| compound | space group | functional | density of states within about 0.4 eV of the Fermi level [states/eV per atom] |
|---|---|---|---|
| Ta19MoNb4C12 | P3m1 | PBEsol | 0.331 |